DFT results

A surface Zn atom (bonded to 4 O; 1.3 Å below the adsorbate-free surface's top heavy atom; one of 2 alike) beside the adsorbed product of the step O-H* + Ti(OiPr)4 → O-Ti(OiPr)3* + iPrOH on hydroxylated wurtzite ZnO(0001) (5.6 bridging OH/nm²) (θ = 0.92 nm⁻²) was studied in r2SCAN on r2SCAN+rVV10 geometries (remark: the slab has an unscreened polarization field; the product may have lower forms), where its Bader charge of Zn (ground state) equals 1.29 e and its Bader charge of Zn (with the core hole, counting its charge) equals 1.86 e.
Zn on Rh's site in RhSi in Pnma was studied in r2SCAN, where its Bader charge of Zn equals 0.34 e, its magnetic moment of Zn equals 0 μB, its relaxation volume equals 2.6 Å³, its shortest Zn-Si distance equals 2.46 Å and its shortest Zn-Rh distance equals 2.73 Å.